Computed values

## InCdPS (R3m, #160), Mn dopant on an In site (MnIn)
the study of a defect (r2SCAN+rVV10, along one configuration coordinate) results
defect luminescence FWHM at 300 K: 0.29 eV
defect Huang-Rhys factor S: 8.3

## Mg6NiO8 (Fm-3m), Al on Ni's site
the study of a defect (r2SCAN, along one configuration coordinate) results
defect luminescence FWHM at 300 K: 0.63 eV
defect Huang-Rhys factor S: 14.3

## ZnCd4S5 (R3m, #160), Ag dopant on a Cd site (AgCd)
the study of a defect (r2SCAN, along one configuration coordinate) results
defect luminescence FWHM at 300 K: 0.29 eV
defect Huang-Rhys factor S: 8.4

## MgC20N2F28 (P-1, #2), Li dopant on a Mg site (LiMg)
the study of a defect (r2SCAN+rVV10, along one configuration coordinate) results
defect luminescence FWHM at 300 K: 0.44 eV
defect Huang-Rhys factor S: 3.8

## beta-InSe, Au dopant on an In site (AuIn)
the study of a defect (r2SCAN+rVV10, along one configuration coordinate) results
defect luminescence FWHM at 300 K: 0.30 eV
defect Huang-Rhys factor S: 21.6

## Ra2SiS4 (Pnma, #62), K dopant on a Ra site (KRa)
the study of a defect (r2SCAN, along one configuration coordinate) results
defect luminescence FWHM at 300 K: 0.54 eV
defect Huang-Rhys factor S: 29.7

## Ge4Se9 (Pca21, #29), In dopant on a Ge site (InGe)
the study of a defect (r2SCAN+rVV10, along one configuration coordinate) results
defect luminescence FWHM at 300 K: 0.39 eV
defect Huang-Rhys factor S: 31.7

## α-As4S4, Pb dopant on an As site (PbAs)
the study of a defect (r2SCAN+rVV10, along one configuration coordinate) results
defect luminescence FWHM at 300 K: 0.23 eV
defect Huang-Rhys factor S: 9.6

## zircon-type VScO4, Os dopant on a vanadium site (Os_V)
the study of a defect (r2SCAN, along one configuration coordinate) results
defect luminescence FWHM at 300 K: 0.63 eV
defect Huang-Rhys factor S: 11.9

## Ba3Te2O9 (P63/mmc, #194), P dopant on an O site (PO)
the study of a defect (r2SCAN, along one configuration coordinate) results
defect luminescence FWHM at 300 K: 0.62 eV
defect Huang-Rhys factor S: 27.1

## HgMg3S4 (P-43m, #215), Au dopant on a Mg site (AuMg)
the study of a defect (r2SCAN, along one configuration coordinate) results
defect luminescence FWHM at 300 K: 0.40 eV
defect Huang-Rhys factor S: 22.7

## Au2Se3O10 (Cmc21, #36), vanadium dopant on a Se site
the study of a defect (r2SCAN+rVV10, along one configuration coordinate) results
defect luminescence FWHM at 300 K: 0.39 eV
defect Huang-Rhys factor S: 12.1

## monoclinic HfO2 (P21/c), Bi on Hf's site
the study of a defect (r2SCAN, along one configuration coordinate) results
defect luminescence FWHM at 300 K: 0.67 eV
defect Huang-Rhys factor S: 12.6

## Ga2Cu2Te3S (C2, #5), Ru dopant on a Cu site (RuCu)
the study of a defect (r2SCAN+rVV10, along one configuration coordinate) results
defect luminescence FWHM at 300 K: 0.25 eV
defect Huang-Rhys factor S: 17.0

## fergusonite NbLuO4 (C2/c, #15), vanadium dopant on a Nb site
the study of a defect (r2SCAN, along one configuration coordinate) results
defect luminescence FWHM at 300 K: 0.69 eV
defect Huang-Rhys factor S: 13.6

## Zn2SiO4 (R-3), Cu on Zn's site
the study of a defect (r2SCAN, along one configuration coordinate) results
defect luminescence FWHM at 300 K: 0.66 eV
defect Huang-Rhys factor S: 17.3

## Ti3Zn2O8 (P4332, #212), Sc dopant on a Ti site (ScTi)
the study of a defect (r2SCAN, along one configuration coordinate) results
defect luminescence FWHM at 300 K: 0.67 eV
defect Huang-Rhys factor S: 21.2

## Bi2Ge3O9 (P63/m, #176), P dopant on an O site (PO)
the study of a defect (r2SCAN, along one configuration coordinate) results
defect luminescence FWHM at 300 K: 0.52 eV
defect Huang-Rhys factor S: 12.1

## Ga2Ag2SeS3 (C2, #5), Co dopant on a Ga site (CoGa)
the study of a defect (r2SCAN, along one configuration coordinate) results
defect luminescence FWHM at 300 K: 0.20 eV

## In4GeS4 (Pa-3), O on Ge's site
the study of a defect (r2SCAN, along one configuration coordinate) results
defect luminescence FWHM at 300 K: 0.24 eV
defect Huang-Rhys factor S: 6.1

## SnBeAsP (Cc, #9), Ti dopant on a Sn site (TiSn)
the study of a defect (r2SCAN, along one configuration coordinate) results
defect luminescence FWHM at 300 K: 0.17 eV

## cinnabar-type HgSe, Cu dopant on a Hg site (CuHg)
the study of a defect (r2SCAN+rVV10, along one configuration coordinate) results
defect luminescence FWHM at 300 K: 0.24 eV
defect Huang-Rhys factor S: 19.4

## HgMg2Se3 (Cc, #9), Na dopant on a Hg site (NaHg)
the study of a defect (r2SCAN+rVV10, along one configuration coordinate) results
defect luminescence FWHM at 300 K: 0.41 eV
defect Huang-Rhys factor S: 23.0

## Ruddlesden–Popper Ti3Sr4O10, Sb dopant on an O site (SbO)
the study of a defect (r2SCAN, along one configuration coordinate) results
defect luminescence FWHM at 300 K: 0.54 eV
defect Huang-Rhys factor S: 12.2